- La3Rh4Ga2 (C2/m), (010) face, film thickness 8.4 Å: HSEsol near-Fermi-level density of states (DOS, window half-width ≈ 0.2 eV) 0.539 states/eV per atom
- RhPd5 (P4/mmm): r2SCAN+D3(BJ)-ATM near-Fermi-level density of states (DOS, window half-width ≈ 0.2 eV) 1.860 states/eV per atom
- SrYSb (I4/mmm), (001) face, film thickness 8.6 Å: r²SCAN near-Fermi-level density of states (DOS, window half-width ≈ 0.2 eV) 1.097 states/eV per atom
- TiPt2Ga (P63/mmc): r²SCAN near-Fermi-level density of states (DOS, window half-width ≈ 0.2 eV) 0.477 states/eV per atom